First-principles data

PBEsol run on Sr2CdSb2 (Cmc21) finished: ρ = 5.399 g/cm³, mean nearest-neighbour (NN) spacing = 3.037 Å, a-axis lattice constant = 4.740 Å, unit-cell edge length b = 17.72 Å, lattice parameter c = 7.779 Å, mean bond length between the Cd site and its 4 nearest neighbours = 2.919 Å
r2SCAN run on Ta-Ru-Ni-Pt compound TaRuNiPt (Pmmm) finished: ρ = 15.78 g/cm³, mean nearest-neighbour (NN) spacing = 2.657 Å, a-axis lattice constant = 3.723 Å, unit-cell edge length b = 3.791 Å, lattice parameter c = 3.995 Å, mean bond length between the Ni site and its 12 nearest neighbours = 2.714 Å
HSE06 run on sodium zinc arsenide NaZnAs (P6₃/mmc) finished: ρ = 4.099 g/cm³, mean nearest-neighbour (NN) spacing = 2.695 Å, a-axis lattice constant = 4.181 Å, lattice parameter c = 8.740 Å, mean bond length between the Na site and its 12 nearest neighbours = 3.256 Å
PBEsol run on Pt-Co compound PtCo₂ (Fd3̄m) finished: ρ = 14.40 g/cm³, mean nearest-neighbour (NN) spacing = 2.471 Å, a-axis lattice constant = 6.610 Å, mean bond length between the Pt site and its 16 nearest neighbours = 2.771 Å
r2SCAN+rVV10 run on Pt₄TiSSe₉ (P3m1) finished: ρ = 8.086 g/cm³, mean nearest-neighbour (NN) spacing = 2.509 Å, a-axis lattice constant = 3.687 Å, lattice parameter c = 27.40 Å, mean bond length between the Ti site and its 6 nearest neighbours = 2.539 Å
r2SCAN run on W₃Ti₅C₂N₂ (C2) finished: ρ = 9.226 g/cm³, mean nearest-neighbour (NN) spacing = 2.064 Å, a-axis lattice constant = 5.892 Å, unit-cell edge length b = 8.624 Å, lattice parameter c = 5.973 Å, interaxial angle β in the conventional cell = 91.13 °
r2SCAN run on Ca-Ti-Ir-Al compound CaTiIrAl (P4̄2m) finished: ρ = 7.496 g/cm³, mean nearest-neighbour (NN) spacing = 2.763 Å, a-axis lattice constant = 6.515 Å, lattice parameter c = 6.412 Å
PBEsol run on tin mercury zinc selenide SnHg₂Zn₃Se₆ (C2) finished: ρ = 7.815 g/cm³, mean nearest-neighbour (NN) spacing = 2.662 Å, a-axis lattice constant = 6.774 Å, unit-cell edge length b = 11.70 Å, lattice parameter c = 6.772 Å, interaxial angle β in the conventional cell = 109.6 °
PBEsol run on B2 CoSi, ferromagnetic (111) planes stacked antiferromagnetically finished: ρ = 6.889 g/cm³, mean nearest-neighbour (NN) spacing = 2.388 Å [lab value: CoSi (B20, P213): density 6.5 g/cm³]
PBEsol run on strontium selenide Sr₂Se₃ (P1̄) finished: ρ = 4.699 g/cm³, mean nearest-neighbour (NN) spacing = 2.842 Å, a-axis lattice constant = 4.630 Å, unit-cell edge length b = 5.267 Å, lattice parameter c = 6.322 Å, mean bond length between the Sr site and its 9 nearest neighbours = 3.321 Å
HSE06 run on KBaBi (F-43m) finished: ρ = 4.362 g/cm³, mean nearest-neighbour (NN) spacing = 3.625 Å, a-axis lattice constant = 8.372 Å, mean bond length between the Bi site and its 8 nearest neighbours = 3.625 Å
r2SCAN run on Nb₂WTaSi₄As₄ (I4mm) finished: ρ = 8.363 g/cm³, mean nearest-neighbour (NN) spacing = 2.597 Å, a-axis lattice constant = 4.943 Å, lattice parameter c = 15.64 Å, mean bond length between the As site and its 9 nearest neighbours = 2.855 Å